Simulation summary

## DyAgSn in P63mc, (10-10) surface, 4.1 Å film
SCAN+rVV10 results
remark: doubtful
density of states within about 0.2 eV of the Fermi level: 1.546 states/eV per atom

## Ti3Ga (111) surface in Pm-3m, No. 221, 13.7 Å thick film
DFT-LDA results
density of states within about 0.2 eV of the Fermi level: 1.371 states/eV per atom

## Ti4AlSiN2 in P-6m2, No. 187
DFT-LDA results
density of states within about 0.2 eV of the Fermi level: 0.463 states/eV per atom

## Ru3CoNiAl5 in P4mm, (110) surface, 8.3 Å film
DFT (r2SCAN) results
density of states within about 0.2 eV of the Fermi level: 0.696 states/eV per atom

## TiPt8 (100) surface in I4/mmm, No. 139, 12.4 Å thick film
DFT (PBEsol) results
remark: doubtful
density of states within about 0.2 eV of the Fermi level: 1.102 states/eV per atom

## Hf2Mo3Si4 in P21/c, (010) surface, 13.4 Å film
r2SCAN+SOC results
density of states within about 0.2 eV of the Fermi level: 0.506 states/eV per atom

## GaGeSb in R-3m, No. 166
r2SCAN+D3(BJ)+SOC results
density of states within about 0.2 eV of the Fermi level: 0.064 states/eV per atom

## MnPt2Al in P4/mmm, (110) surface, 4.0 Å film
hybrid DFT (HSE06) results
remark: not the ground state
density of states within about 0.2 eV of the Fermi level: 0.242 states/eV per atom
largest spin moment on one atom: 4.519 μB

## Sr2P (11-20) surface in R-3m, No. 166, 8.9 Å thick film
DFT (PBEsol) results
density of states within about 0.2 eV of the Fermi level: 0.367 states/eV per atom

## Sc3PdNi2 in P4/mmm
hybrid DFT (HSE06) results
density of states within about 0.2 eV of the Fermi level: 0.505 states/eV per atom

## Pt5Ag6 (100) surface in C2/m, No. 12, 9.1 Å thick film
DFT (r2SCAN) results
density of states within about 0.2 eV of the Fermi level: 0.691 states/eV per atom

## CoPt3, film with its surfaces parallel to the (111) planes, thickness ~11 Å, Ti replacing the outermost Co atoms
DFT (r2SCAN) results
density of states within about 0.2 eV of the Fermi level: 0.973 states/eV per atom
spin polarisation near the Fermi level: -3.66 %
largest spin moment on one atom: 2.330 μB